Computed values

Compound & Symmetry & Case & Functional & Remark & Result & experiment \\
\hline
Tb(SeO3)Cl & Pnma & (010) surface, against: GaN & r2SCAN+rVV10 & 4f levels left out & ionization energy (IE) calculated with a semilocal XC functional 7.68 eV; electron affinity χ from a semilocal functional 2.77 eV & - \\
CaIn$_4$LaPd$_2$ & No. 38 & - & r²SCAN & - & bulk modulus K 72 GPa & - \\
B$_{10}$Ca$_5$Rh$_{14}$ & No. 69 & - & r²SCAN & metallic, and in good metals electrons carry most of the heat & average sound velocity v$_m$ 4.06 km s⁻¹; maximum speed of sound in any direction 7.19 km s⁻¹; minimum sound velocity over all directions 3.49 km s⁻¹; characteristic acoustic impedance of the polycrystalline material 49.7 MRayl; Cahill's glass limit of the phonon thermal conductivity at 300 K 1.15 W/(m·K) & - \\
F$_{24}$Mn$_{16}$O$_3$Te & No. 23 & - & r2SCAN+U & - & cell volume per atom 13.1 Å3/atom & - \\
As$_2$Te$_4$Zr$_5$ & No. 166 & - & r2SCAN+rVV10 & - & bulk modulus K 60 GPa & - \\
laitakarite (Bi4Se3) & R-3m & - & r2SCAN+D4 & - & bulk modulus K 35 GPa & - \\
Br$_6$HfMn & No. 146 & - & r2SCAN+rVV10 & - & shear modulus 10 GPa; modulus of elasticity 24 GPa & - \\
In$_5$Pt$_3$Y$_2$ & No. 36 & neutral vacancy on the yttrium sublattice & r²SCAN & - & change in total cell magnetization due to one vacancy 0.00 μ_B & - \\
La3Pd2Cu3 & P-62m & (11-21) surface & r²SCAN & - & E$_{surf}$ 0.83 J m-2 & - \\
Ga$_4$GeSb$_2$Se & No. 121 & - & the study of doping limits (r2SCAN+rVV10, against HSE06's band edges) & - & n-type doping limit below the CBM 0.40 eV; p-type pinning energy relative to the VBM 0.08 eV; minimum of the electron and hole doping limits 0.08 eV & - \\
IrMo$_5$V$_6$ & No. 71 & - & r²SCAN & - & net magnetization 0.00 μB per atom & - \\
Nb2V2C3 & C2/m & - & r²SCAN & - & density ρ 6.73 g/cm^3; energy above the convex hull of competing phases 6 meV per atom; atomisation energy per atom 7.09 eV/atom; density of states at the Fermi energy 0.50 per eV per atom & - \\
GaPt$_3$Y$_4$(001) surface & No. 25 & - & the study of adsorption in the RPA (on RPBE's orbitals and structures) & - & ΔE$_{RPA}$(top − best non-top site) for CO -0.02 eV; RPA site energy difference for adsorbed H (atop minus most favorable other site) 0.19 eV & - \\
F$_3$Y & No. 165 & - & r²SCAN & - & ΔE$_f$ -4.46 eV/atom & F3Y (Pnma): formation enthalpy = -1718.4 kJ/mol (298 K) \\
Hf$_3$OZr(001) surface & No. 8 & - & the study of adsorption in BEEF-vdW (on RPBE's structures) & - & Bayesian error estimate for the CO adsorption energy (BEEF-vdW) 0.36 eV & - \\
O$_{22}$Sn$_5$W$_8$ & No. 176 & molybdenum-for-tungsten substitution & the study of a defect (r2SCAN, along one configuration coordinate) & - & full width at half maximum of the defect emission at 300 K 0.46 eV; HR factor of the defect 7.0 & - \\